Calculated properties

silicon-I, complex formed by substitutional Te and substitutional Zn, charge +1, spin 1/2, about Cs symmetry, nucleus: Te with 3 Si at 2.58 to 2.59 Å and 1 Zn at 2.69 Å, part of the defect, 3.94 Å from the atom with the most spin / PBEsol on HSE06 geometries (remark: probably depends on the cell's size) / spin-up minus spin-down electron count in the atom's Voronoi cell: 0.005 electrons
the gas-phase protolysis Nb(CH3)3Cl2 + CH3OH → Nb(CH3O)(CH3)2Cl2 + CH4 / ωB97M-V//ωB97X-D3(BJ) (remark: this method missed its lab check on activation energies) / Δ‡H at 298 K (singlet PES, referenced to separated reactants): 30.5 kJ/mol
cleavage of CH3CH(CH3)NCCH2* into CH3C(CH3)NCCH2* and H* on Al/Cu-terminated η2-CuAl(001) (setting with b shortest and a longest) / rev-vdW-DF2 (remark: not checked against measurements) / reaction energy with each species adsorbed separately: 0.75 eV
oxidation of the Ga–P bond in the GaP cluster model Ga(OH)2(H2O)-PH2 by Cl2 in aqueous solution, reactants plus 3 explicit H2O, etchant conc. 1 M, multistep oxidative route / LC-ωPBE-D3(BJ)/SMD//B3LYP-D4 (remark: this method missed its lab check; in ωB97M-V/SMD it lies below a neighboring minimum, so is no barrier from that side; includes the metal's uptake of water; the metal may hold too few waters) / Gibbs free energy of TS2 (Ga–P bond cleavage) relative to the separated reactants at 25 °C: -225.8 kJ/mol
amorphous phase of In-Ga-Zn-O with 5:1:6 cation stoichiometry, In atom (bonded to 6 O; 2.68 Å from the defect) at interstitial H (charge +1; as a hydroxyl; nearest metals In at 2.5 Å, In at 2.6 Å, In at 2.7 Å, Ga at 2.7 Å and Zn at 3.0 Å) / LAK on r2SCAN geometries (remark: such values missed their lab check, which had only other elements; a learned potential made the glass; the sign means little, as η is near 1) / indium-115 quadrupolar coupling C_Q: -136 MHz
(101)-oriented α-cristobalite SiO2 with 4.9 single surface silanol groups per square nanometer, etch step (*O)3SiF + HCl(g) + NH3(g) → (*O)2SiClF + *OH + NH3(g) (HCl breaking the Si-O back bond, with NH3 as the proton's relay), computational cell spanning 1.63 nm² in the surface plane / rev-vdW-DF2//r2SCAN+rVV10 (remark: not checked against measurements; a better way to the gas may need less; the product is barely a minimum) / desorption energy E_des of the volatile product: 0.55 eV
amorphous Ga-Zn oxide (Ga:Zn = 1:2), Zn atom (with a share of the trapped electrons; neighbours O at 1.90, 1.97 and 2.20 Å; nearest metal Zn at 2.37 Å; 2.38 Å from the defect) at interstitial H (charge -1; as a hydroxyl; nearest metals Zn at 2.4 Å, Zn at 2.4 Å, Ga at 2.5 Å, Zn at 2.9 Å and Zn at 3.1 Å) / HSE06 ΔSCF on r2SCAN geometries (remark: not checked against measurements; a learned potential made the glass; metals trap two of the electrons, and in HSE06 such forms are almost never as stable as charge +1; includes a lasting rearrangement of the glass; without the cell's charged background, about 0.2 eV higher per unit of positive charge) / Zn 2p XPS binding energy shift vs. the mean over Zn atoms in the defect-free film: -0.20 eV
Ag at the Σ3 (112)[1-10] symmetric tilt grain boundary in fcc Ir, substituting for Ir, 2.76 solute atoms per nm² / PBEsol+SOC + Landauer transport (remark: the same calculation in r2SCAN missed its lab check on pure metals' clean boundaries; may not be converged) / additional specific resistance due to the solute: 0.085 fΩ m² / RA product: 0.686 fΩ m² / mean electron reflectance: 56.6 % / areal Landauer conductance: 0.8246 ×10¹⁵ S/m²
bare RuAl(110) surface, ordered monolayer of the thiol C6H6S (R-SH → RS* + ½ H2, R = phenyl), 3.99 molecules per square nanometre, with 2 in the computational cell / BEEF-vdW on rev-vdW-DF2 geometries (remark: this kind of calculation missed its lab check; r2SCAN+rVV10's magnetism here may be an artefact; such changes were mostly too negative; a ring has leant over, and binds through its carbons) / work function change upon coating: -1.51 eV
Zn4SeS3 [P-43m], Pt interstitial defect, ordered alloy / r2SCAN with HSE06 band edges (remark: a lower state may be missing; spin-orbit coupling matters here, and is left out; less sure for a partly filled d or f shell; the host's gap may be too narrow) / (2+/+) CTL above the VBM: 0.44 eV / (2+/+) CTL below the CBM: 2.59 eV / (+/0) CTL above the VBM: 0.79 eV / (+/0) CTL below the CBM: 2.24 eV
amorphous gallium zinc oxide with an atomic Ga:Zn ratio of 5:1, O atom (neighbours Ga at 1.82 Å (which has 4 O), Ga at 1.87 Å (4 O), Ga at 2.06 Å (5 O)), quenched, defect-free, sample ID 3, 1 eV broadening applied, energy calibrant: measured ZnO peak / r2SCAN with half a core hole (remark: such values missed their lab check; a learned potential made the glass) / O K-edge onset energy (σ = 0.25 Mb): 532.80 eV / O K-edge XAS intensity-weighted average energy (IWAE, 528–548 eV): 539.22 eV / X-ray absorption peak energy Ep (O K edge, 1st of 3 peaks): 534.8 eV / position of the 2nd of 3 oxygen K-edge absorption peaks: 537.2 eV / oxygen K-edge NEXAFS peak position (3rd peak out of 3): 541.0 eV
interstitial O near the interface of amorphous HfO2 on amorphous Al2O3, 1.8 Å into the amorphous HfO2 from interface 1, bonded to 2 Al + 1 O at charge +2, bonded to 4 Al at charge -2, Fermi level at the VBM of amorphous HfO2, against O2 molecules / HISS (remark: one site in one model; the defect moves or rebonds away from this site; its depth differs with its charge; not checked against measurements) / formation energy for a defect charge of +2: -1.40 eV
V_O + S near the Al2O3/GaN(0001) interface, 0.8 Å inside the a-Al2O3 layer, measured from interface 1 with the Ga-face (0001) of GaN / HISS (remark: one site in one model; not checked against measurements) / S binding energy at fixed charge state q = +1 (free-atom reference, positive = bound): 2.76 eV / S binding energy at fixed charge state q = 0 (free-atom reference, positive = bound): 4.62 eV / S binding energy relative to the gas-phase atom (positive when bound, electron chemical potential at the GaN CBM): 4.62 eV
the reaction MoCl5* → MoCl4* + Cl* on Mo(110) precovered with 14.3 Al per nm², 1.12 nm² cell / harmonic transition-state theory on RPBE//rev-vdW-DF2 (remark: it may split as it lands; may be too fast, as any rise to the separated fragments isn't counted) / decadic logarithm of the forward rate coefficient in s⁻¹ at 200 °C: 12.8 / decadic logarithm of the forward rate coefficient in s⁻¹ at 300 °C: 12.8 / decadic logarithm of the forward rate coefficient in s⁻¹ at 400 °C: 12.8
pristine C54 TiSi2(001), surface Ti atom (bonded to 8 Si, and to S of the adsorbate; 0.1 Å below the adsorbate-free surface's top heavy atom) beside adsorbed atomic S, adsorbate coverage of 0.64 per nm² / r2SCAN ΔSCF on r2SCAN+rVV10 geometries (remark: its lab check passed, but had no case like this; the thin slab distorts; the surface is metastable, as it has a lower form) / XPS chemical shift of Ti 2p3/2 from the substrate component: 0.42 eV / initial-state Ti 2p3/2 chemical shift referenced to the substrate signal: 0.77 eV / screening component of the substrate-referenced titanium 2p3/2 binding-energy shift: -0.35 eV
hydroxylated (-111) surface of monoclinic HfO2 with 2.3 terminal and 2.3 bridging OH groups per nm², I atom (bonded to Ti, and to Hf of the surface; one of 3 alike) of intact adsorbed TiI4, adsorbate coverage of 0.76 per nm² / r2SCAN+rVV10 (remark: a bond of the surface opens) / d(I–Ti): 2.70 angstrom / distance from adsorbate I to the bonded surface Hf atom: 3.31 angstrom / height above the topmost non-hydrogen atom of the adsorbate-free surface: 1.4 angstrom
the aqueous equilibrium [Pt(OH)4(H2O)2] + C5H8O2 ⇌ [Pt(C5H7O2)(OH)3(H2O)2] + H2O, ligand, in any protonation state: acetylacetonate / PBE0-D3(BJ)/SMD//B3LYP-D4 with 12 explicit outer waters (remark: not checked against measurements, and ωB97M-V/SMD's mean absolute error on binding constants is 2.5 log units) / log_10 K (25 °C): 8.8
SnO2 with an amorphous structure, reaction Sn-O + CH3OH → Sn-OCH3 + H-O of one molecule with one Sn-O bond, attack on the Sn of one SnO6 unit, at a 2.09 Å bond selected for a low-lying product, leaving O shared by 3 Sn at 106° and 124° to that bond / r2SCAN on r2SCAN+rVV10 geometries (remark: barely checked against measurements; a learned potential made the glass; probably about 0.2 eV too low, to judge by coupled cluster on molecules; the search is unsure in glasses with a metal; a higher saddle may lie on the way) / ΔE‡ (relative to the separated gas molecule and glass): 2.16 eV
polar orthorhombic (Pca21) HfO2 with Sc on 12.5% of the cation sites and compensating vacancies on 3.12% of the O sites, (111) film at -2% biaxial strain, one quasi-random Hf28Sc4O62 cell, lowest unconstrained path found for polarization reversal in 32 formula units / PBEsol (remark: not checked against measurements) / polarization switching barrier: 27.3 meV per formula unit
gas-phase oxidative addition Ru(cymene) + CH3OH → RuH(cymene)(CH3O), cymene: p-cymene / PW6B95-D3(BJ)//ωB97X-D3(BJ) (ωB97X-V for some structures) (remark: the same calculation in ωB97M-V missed its lab check on activation energies) / Δ‡H at 298 K (singlet PES, referenced to separated reactants): -10.2 kJ/mol
Sn-doped InAlP2 (P-4m2, 6.25% of Al sites substituted, 6.8×10²⁰ cm⁻³), ordered alloy, periodically repeated neutral dopants, lattice constants fixed at the undoped r2SCAN values, no SOC / r2SCAN (remark: not checked against measurements; its carriers are neither clearly free nor bound) / theoretical HOMO–LUMO gap of the doped supercell over the sampled k-points: 0.021 eV
Re_4 cluster on the clean ZrN(100) surface, no reaction with the surface / PBEsol (remark: the same calculation in r2SCAN+rVV10 missed its lab check) / heaped or upright form energy, taken relative to the flat-lying form: 1.45 eV
reaction Zr(CH3CH(CH2)CH3)Br3* → Zr(CH3C(CH2)CH3)Br3* + H* on Al-terminated D023-ZrAl3(110) / RPBE//rev-vdW-DF2 (remark: this method puts whole depositions too far uphill) / reaction energy with each species adsorbed separately: 0.19 eV
(001)Si/HfO2 structure, O atom (bonded to 3 Hf at 2.05 to 2.28 Å; 4.0 Å from the defect's centre; 2.8 Å into the amorphous HfO2 from the interface) at an O vacancy with added 2 H (charge 0; at the interface) in a stack / HSE06 ΔSCF (remark: atoms' shifts narrowly missed their lab check; one small model of the interface) / O 1s chemical shift relative to the same atom in the absence of the defect: -0.01 eV
tungsten [Im-3m], randomly placed Re atoms on W sites, 25.0 defects per 100 lattice sites, static lattice, directionally averaged / r2SCAN + Kubo-Greenwood on PBEsol geometries (remark: spin-orbit coupling, which is left out, would probably raise it) / ρ_res: 13.6 μΩ cm / specific residual resistivity of the defects ρ0/c: 0.54 μΩ cm per % of sites
amorphous gallium zinc oxide with an atomic Ga:Zn ratio of 1:1, O atom (bonded to 1 Ga and 2 Zn; 2.69 Å from the defect) at an O vacancy holding two H (charge 0; as two H on metals; the missing O was bonded to 2 Ga and 1 Zn; nearest metals Ga at 1.7 Å, Ga at 2.0 Å, Zn at 2.4 Å, Zn at 3.0 Å and Zn at 3.3 Å) / r2SCAN (remark: not checked against measurements; a learned potential made the glass; with the core hole its sign may differ) / initial-state ΔBE(O 1s) vs. the O mean in the defect-free film: -0.38 eV / initial-state O 1s core-level binding energy shift relative to the same atom in the defect-free structure: 0.18 eV
TiN(111) with a full NH adlayer extending the nitrogen sublattice, F atom (bonded to Ti of the surface; one of 2 alike) of reacted XeF2 (split into Xe (with no bond to the surface) and 2 × F (on Ti)), adsorbate coverage of 1.08 per nm² / RPBE ΔSCF on r2SCAN+rVV10 geometries (remark: its lab check passed, but had no case like this; an idealized termination; other products may be lower) / F 1s BE (vs. EF, one-point calibration to experiment): 683.80 eV
w-aluminum nitride, Li incorporated on the Al sublattice, charge -1, spin 1/2, about C3v symmetry, nucleus: N with 3 Al at 1.82 to 1.85 Å and 1 Li at 1.95 Å, 3.34 Å from the atom with the most spin, mean of 3 alike / r2SCAN on HSE06 geometries / spin-up minus spin-down electron count in the atom's Voronoi cell: 0.047 electrons
Ni(111) (clean surface), ordered monolayer of the alcohol C8H18O (R-OH → RO* + ½ H2, R = octyl), 5.5 molecules per square nanometre, with 2 in the computational cell / r2SCAN+rVV10 on rev-vdW-DF2 geometries (remark: not checked against measurements) / per-molecule reaction energy ΔEr (from the uncoated surface and gaseous reactant, ΔEr < 0 favorable): -1.40 eV / surface work function prior to functionalisation: 5.02 eV
short-circuited Pt/o-Hf0.5Zr0.5O2/Pt heterostructure (polar Pca2_1 phase, all layers (111)-oriented), 6 cation planes thick, ordered alloy, fcc Pt strained to fit the film, abrupt single-domain model, polarization counted from cubic fluorite, with Al in place of all the outermost cations and 1/2 O removed for each outermost cation at its top interface / PBEsol on r2SCAN+rVV10 geometries (remark: not checked against measurements; an electrode reconstructed) / up-minus-down polarization difference in n-type SBH, averaged over both electrodes: 0.28 eV
Si2H6 on Si-terminated Mo3Si(110) with 7.4 Br atoms per nm² preadsorbed, 1.35 nm² of surface per periodic cell / RPBE//rev-vdW-DF2 (remark: the same calculation in rev-vdW-DF2 missed its lab check on clean surfaces) / adsorption energy E_ads (negative = bound): 0.18 eV
zinc blende cadmium telluride, Zr incorporated on the Cd sublattice, optimal growth conditions for doping, Zr at -1.17 eV and Cd at 0 eV on a chemical-potential scale where the pure elements are 0 / r2SCAN+rVV10 with HSE06 band edges (remark: not checked against measurements) / E_f(q = +2, EF = E_VBM): -0.34 eV / E_f(q = +1, EF = E_VBM): 0.55 eV / E_f(q = 0, EF = E_VBM): 2.02 eV / defect formation energy at mid-gap: 1.24 eV